DFT results

When the second transition state in the aqueous cleavage of the Hf-O bond of Hf(OH)2F-OHf(OH)3 (a cluster model of HfO2) by HCl (3 further explicit waters, etchant at 1 mol/L, its parts already together, a path on which the metal first binds the new group; at this point: Hf-O breaks) is calculated with B3LYP-D4/C-PCM, the Hf–O distance to the leaving group is 3.270 Å and the imag. freq. (abs. value) is 108 cm-1. When the reaction O-H* + MoO2Cl2 → O-MoO2Cl* + HCl at a full inhibitor layer of aniline (bound by aniline + OH* → C6H6N* + H2O; 2.7 per nm²), less one molecule per cell, on amorphous MoO3 with 4.1 OH/nm² (model of the native oxide on Mo) (cell footprint 1.46 nm², gas pressure set to 10 Pa) is calculated with transition-state theory on r2SCAN+rVV10 (remark: not checked against measurements; a structure isn't fully relaxed; one patch of a glass that a learned potential made; with estimated vibrations), the kB T² d ln k_des/dT for the gaseous product at 400 °C is 0.40 eV, the log₁₀ of the Arrhenius prefactor for desorption of the gaseous reaction product, in s⁻¹, at 400 °C is 16.0 and the log10 k in s⁻¹ for the product desorption step at 400 °C is 13.0. When the reaction star-C4* → CCC* + C* on Si-terminated tetragonal WSi2(112) (star-C4: three bare carbon atoms around a fourth) is calculated with optB88-vdW//rev-vdW-DF2 (remark: the same calculation in rev-vdW-DF2 missed its lab check; the surface itself rearranges), the ETS − EIS, with the adsorbed reactant as initial state is 0.74 eV. When an N atom (bonded to 2 H and N) of intact adsorbed N2H4 on bare (0001) surface of α-Al2O3 (areal coverage of 0.73 per square nanometer) is calculated with PBEsol ΔSCF on r2SCAN+rVV10 geometries (remark: not checked against measurements), the N 1s binding energy minus that of N bonded to 2 H and N in gaseous N2H4 is -0.19 eV. When the reaction Si-H* + MoOCl4 → Si-MoOCl3* + HCl on 4H-SiC(0001) slab with every top-layer silicon atom terminated by one hydrogen atom (cell footprint 0.98 nm², gas pressure set to 10 Pa) is calculated with transition-state theory on rev-vdW-DF2//r2SCAN+rVV10 (remark: this method missed its lab check on sticking probabilities; a lower path may exist; a spin crossing wasn't calculated; an electron probably moves on adsorption; on the hexagonally stacked one of this polytype's two terraces; with estimated vibrations), the base-10 logarithm of the unimolecular rate constant from the adsorbed state in s⁻¹ at 250 °C is -12.0. When Mn on Hf's site in monoclinic HfO2 (P21/c) (charge +1, spin 2, about C1 symmetry, nucleus: O with 1 Mn at 1.93 Å and 2 Hf at 2.14 to 2.24 Å, 1.93 Å from the atom with the most spin) is calculated with r2SCAN on HSE06 geometries (remark: the ground state is unsure), the nuclear quadrupole coupling constant of ¹⁷O is -4.70 MHz and the integrated spin magnetization in the atom's Voronoi volume is 0.089 electrons. When a stack of nitrided SiO2 on Si(001) (interface #1) is calculated with TASK (remark: one small model of the interface; the same calculation in HSE06 missed its lab check), the valence band offset, E_VBM(Si) − E_VBM(a-SiO2) is 3.62 eV and the electron barrier height from the Si CBM to the amorphous SiO2 CBM is 3.87 eV. When the reaction MoCp2H2 → MoH2(C5H5)* + C5H5* (MoCp2H2 = bis(cyclopentadienyl)dihydridomolybdenum) on bare TiN(100) (1.16 nm² cell, gas at 10 Pa) is calculated with transition-state theory on optB88-vdW//r2SCAN+rVV10 (remark: r2SCAN+rVV10 missed its lab check on sticking probabilities; a higher saddle may lie on the way; crowded by its periodic images; the adsorbed molecule has a nearly broken bond; the product can fall back, so it assumes a further step that takes 1 s), the log10(r_net / s⁻¹) per site at 150 °C, competing reactions neglected is 2.2, the log10(r_net / s⁻¹) per site at 250 °C, competing reactions neglected is 1.9, the log10(r_net / s⁻¹) per site at 350 °C, competing reactions neglected is 1.7 and the log10(r_net / s⁻¹) per site at 450 °C, competing reactions neglected is 1.4.